crystal, space group, system, theory, remark, result
Pb2SnCGe2, P3m1, -, PET-OMat-S (machine-learned potential), -, volume per atom 26.4 Å³/atom
Tl2SbBi, P4/mmm, -, LDA, doubtful, ⟨v_F⟩ 6.098 10⁵ m/s
NbZrN2, Fd-3m, -, r²SCAN, doubtful, E − E(P4/mmm ordering) -24.42 meV/atom
Ti2PbSrO6, Pmm2, -, GGA-PBE, -, θ_D from the mean sound velocity 352.9 K
CrCuSr2O4, P4/mmm, -, revPBE, not the ground state, N(E) within ~0.2 eV of E_F 0.318 states/eV per atom; near-E_F spin polarization 72.65 %; largest local spin magnetic moment μ_spin 2.612 μB
IrScKO4, I4mm, -, GGA-PBE, doubtful: it includes the strain energy of another functional's geometry, ΔE_f -1.57 eV per atom
Sn3HfO8, P-42m, -, GGA-PBEsol, -, density 8.141 g/cm3; mean nearest-neighbor separation 2.030 Å; unit cell dimension a 5.041 Å; length of lattice vector c 5.320 Å; first-shell ⟨d⟩ at the Sn site 2.156 Å
MoW2GeSi5, Cm, -, GGA-PBEsol, -, ΔE_f -0.42 eV per atom
Ge2VBiS5, P3m1, -, LDA, -, total magnetic moment per atom 0.22 μ_B/atom
calcite-type ScBO3, R-3c, +2% biaxial strain in the (11-20) plane, GGA-PBE, -, strain perpendicular to the (11-20) plane -1.373 %
PbSiSe3, R3m, -1.6% biaxial strain in the (0001) plane, rev-vdW-DF2, -, strain perpendicular to the (0001) plane 1.647 %
Ti3W4ZrSi8, Pm, -, GGA-PBE, -, unit cell dimension a 6.114 Å; b 4.004 Å; length of lattice vector c 9.768 Å; density 8.298 g/cm3; mean nearest-neighbor separation 2.526 Å; conventional unit-cell parameter β 90.61 deg